{"compound": "HCOOH* → CHOH* + O* on Ru(0001) already carrying 5.9 × 10¹⁴ CO/cm²", "system": "lateral cell area: 1.02 nm²", "method": "harmonic transition-state theory on optB88-vdW//rev-vdW-DF2", "remark": "the same calculation in rev-vdW-DF2 missed its lab check on clean surfaces' barriers", "log₁₀ of the forward rate constant kf (s⁻¹) at 200 °C": 3.3, "log₁₀ of the forward rate constant kf (s⁻¹) at 300 °C": 4.9, "log₁₀ of the forward rate constant kf (s⁻¹) at 400 °C": 6.0}